Q: What does r2SCAN+rVV10 give for a titanium dopant on a vanadium site in ScVO4 (Cmcm) (1 in 6)?
A: The substitutional energy is 1.3 eV.

Task: estimate the DFT (r2SCAN) result for a beryllium dopant on a nickel site in wolframite-type NiMoO4 (1 in 4) (remark: not the ground state).
Answer: substitutional energy -2.8 eV

Task: estimate the DFT (r2SCAN) result for Pb substituting for Al in La5Pd2Al (Fmmm) (1 in 4).
Answer: substitutional energy -1.1 eV

Task: estimate the PET-OMat-S (machine-learned potential) result for a zinc dopant on a gallium site in YGaAl2N4 (Pm) (1 in 4).
Answer: substitutional energy 1.8 eV